Simulation summary

* Cu2Co5Ni (P4/mmm): EAM (force field) Voigt–Reuss–Hill shear modulus 64.87 GPa, polycrystalline Young's modulus (Hill) 171.5 GPa, C11 276.7 GPa, C12 70.97 GPa, C13 137.0 GPa, C33 203.9 GPa
* AuInCo4Se8 (F-43m): MACE-MPA-0 (machine-learned potential) Voigt–Reuss–Hill shear modulus 26.79 GPa, polycrystalline Young's modulus (Hill) 72.28 GPa, C11 105.4 GPa, C12 66.97 GPa, C44 33.45 GPa
* Sc3In3AlN7 (Cm): MACE-MPA-0 (machine-learned potential) Voigt–Reuss–Hill shear modulus 107.1 GPa, polycrystalline Young's modulus (Hill) 268.3 GPa, VRH Poisson's ratio 0.253, longitudinal wave velocity of the polycrystalline aggregate 7.276 km s⁻¹, S-wave velocity of the polycrystalline material 4.186 km s⁻¹, Debye temperature Θ_D from the average sound velocity 609.2 K
* LaLiGa3 (I-4m2): PET-MAD-S 1.6 (machine-learned potential) Voigt–Reuss–Hill shear modulus 39.65 GPa, polycrystalline Young's modulus (Hill) 98.40 GPa, C11 118.7 GPa, C12 44.38 GPa, C13 39.58 GPa, C33 90.53 GPa
* TaNb2C3 (C2/m), chemically ordered, C2/m: PET-OMat-S (machine-learned potential) Voigt–Reuss–Hill shear modulus 164.6 GPa, polycrystalline Young's modulus (Hill) 416.2 GPa, maximum zone-centre vibrational frequency of the computational cell 645.3 1/cm, energy per atom referenced to the Immm atomic arrangement -0.118 meV atom⁻¹
* TiWN (P4/nmm): PET-OMAD-S (machine-learned potential) Voigt–Reuss–Hill shear modulus 98.35 GPa, polycrystalline Young's modulus (Hill) 256.1 GPa, C11 403.4 GPa, C12 275.4 GPa, C13 130.9 GPa, C33 227.0 GPa
* InAl5N3P3 (P3m1): PET-OMAD-S (machine-learned potential) Voigt–Reuss–Hill shear modulus 45.03 GPa, polycrystalline Young's modulus (Hill) 118.6 GPa, C11 157.9 GPa, C12 69.16 GPa, C13 75.27 GPa, C33 234.5 GPa
* Al4As3Sb (Amm2): PET-MAD-S 1.6+D3(BJ) (machine-learned potential) Voigt–Reuss–Hill shear modulus 35.92 GPa, polycrystalline Young's modulus (Hill) 90.76 GPa, VRH Poisson's ratio 0.263, estimated Vickers hardness (empirical correlation) 5.424 GPa, longitudinal wave velocity of the polycrystalline aggregate 5.349 km s⁻¹, S-wave velocity of the polycrystalline material 3.032 km s⁻¹
* CsCl-type CsI (Pm-3m): PET-OMAD-S (machine-learned potential) Voigt–Reuss–Hill shear modulus 8.13 GPa, polycrystalline Young's modulus (Hill) 19.92 GPa, C11 25.14 GPa, C12 5.59 GPa, C44 7.18 GPa, VRH Poisson's ratio 0.226; vs observed: shear modulus = 7.28 GPa (CsCl type, 295 K, Hill average of measured single-crystal constants, ultrasonic pulse), Young's modulus = 18 GPa, C11 = 24.46 GPa (CsCl type, single crystal, 298 K), C12 = 6.6 GPa (CsCl structure, 298 K, adiabatic), C44 = 6.2 GPa (single crystal, 293 K, ultrasonic), Poisson's ratio = 0.26 (CsCl type)
* wurtzite InSb: PBE (remark: doubtful) Voigt–Reuss–Hill shear modulus 19.27 GPa, polycrystalline Young's modulus (Hill) 49.26 GPa, C11 65.70 GPa, C12 26.44 GPa, C13 18.32 GPa, C33 75.38 GPa; vs observed: InSb (F-43m): shear modulus = 23 GPa (isotropic average); InSb (zincblende, F-43m): Young's modulus = 61.9 GPa (isotropic polycrystal average)
* BeZn3Hg3S7 (R3m): PET-OMat-S (machine-learned potential) Voigt–Reuss–Hill shear modulus 23.36 GPa, polycrystalline Young's modulus (Hill) 61.97 GPa, C11 85.46 GPa, C12 40.61 GPa, C13 41.50 GPa, C33 125.2 GPa
* Sr2ZrTiO6 (Amm2): MACE-MPA-0+D3(BJ) (machine-learned potential) Voigt–Reuss–Hill shear modulus 60.17 GPa, polycrystalline Young's modulus (Hill) 157.1 GPa, VRH Poisson's ratio 0.305, longitudinal wave velocity of the polycrystalline aggregate 6.524 km s⁻¹, S-wave velocity of the polycrystalline material 3.454 km s⁻¹, Debye temperature Θ_D from the average sound velocity 482.6 K
* Cd2PCl (R3m): PBE+D3(BJ) Voigt–Reuss–Hill shear modulus 7.89 GPa, polycrystalline Young's modulus (Hill) 21.94 GPa, C11 65.10 GPa, C12 47.44 GPa, C13 15.97 GPa, C33 38.63 GPa
* Ba2YCu5S6 (C2/m): MACE-MPA-0 (machine-learned potential) Voigt–Reuss–Hill shear modulus 28.88 GPa, polycrystalline Young's modulus (Hill) 72.86 GPa
* LaAs (F-43m): PBE+D3 Voigt–Reuss–Hill shear modulus 3.26 GPa, polycrystalline Young's modulus (Hill) 9.54 GPa, energy relative to the rock-salt phase 543.2 meV atom⁻¹
* fluorite-type BaCl2: PBE+D3(BJ) Voigt–Reuss–Hill shear modulus 12.21 GPa, polycrystalline Young's modulus (Hill) 32.53 GPa, total-energy difference E − E_Pnma 3.96 meV atom⁻¹, VRH Poisson's ratio 0.332, longitudinal wave velocity of the polycrystalline aggregate 3.699 km s⁻¹
* Ga5AlAs6 (R3): GFN1-xTB (tight binding) Voigt–Reuss–Hill shear modulus 29.35 GPa, polycrystalline Young's modulus (Hill) 74.60 GPa, C11 97.86 GPa, C12 37.72 GPa, C13 25.08 GPa, C33 116.8 GPa
* Mn2FeNi3 (Pmmm): MEAM (force field) (remark: doubtful: it relaxed to a cell whose proportions differ from the given one's by over 8%) Voigt–Reuss–Hill shear modulus 64.94 GPa, polycrystalline Young's modulus (Hill) 172.6 GPa
* fcc Cu: SevenNet-l3i5 (machine-learned potential) Voigt–Reuss–Hill shear modulus 40.25 GPa, polycrystalline Young's modulus (Hill) 111.1 GPa, C11 182.5 GPa, C12 141.7 GPa, C44 63.25 GPa, VRH Poisson's ratio 0.381; vs observed: shear modulus = 46.4 GPa (polycrystal, 293 K, annealed electrolytic copper), Young's modulus = 117 GPa (fcc), C11 = 171 GPa (single crystal, 298 K), C12 = 121.4 GPa (cubic, single crystal, 298 K), C44 = 75.4 GPa (cubic, single crystal, 298 K), Poisson's ratio = 0.35 (fcc, 293 K)
* IrMnS4 (P21/c): MACE-MPA-0 (machine-learned potential) Voigt–Reuss–Hill shear modulus 104.0 GPa, polycrystalline Young's modulus (Hill) 260.7 GPa
* Ta3Ge2Si4 (Fmm2): MACE-MPA-0 (machine-learned potential) Voigt–Reuss–Hill shear modulus 107.3 GPa, polycrystalline Young's modulus (Hill) 264.4 GPa, VRH Poisson's ratio 0.232, longitudinal wave velocity of the polycrystalline aggregate 5.619 km s⁻¹, S-wave velocity of the polycrystalline material 3.320 km s⁻¹, Debye temperature Θ_D from the average sound velocity 442.4 K
* Mo6PtAl (P-4m2): EAM (force field) Voigt–Reuss–Hill shear modulus 103.4 GPa, polycrystalline Young's modulus (Hill) 270.0 GPa, C11 407.3 GPa, C12 143.5 GPa, C13 143.4 GPa, C33 407.9 GPa
* LaVO2S (P4/mmm): SevenNet-l3i5 (machine-learned potential) Voigt–Reuss–Hill shear modulus 42.39 GPa, polycrystalline Young's modulus (Hill) 116.5 GPa, C11 230.7 GPa, C12 207.3 GPa, C13 74.09 GPa, C33 239.6 GPa
* SrHfMn2Ga10 (Pmmm): MACE-MPA-0 (machine-learned potential) Voigt–Reuss–Hill shear modulus 41.84 GPa, polycrystalline Young's modulus (Hill) 102.7 GPa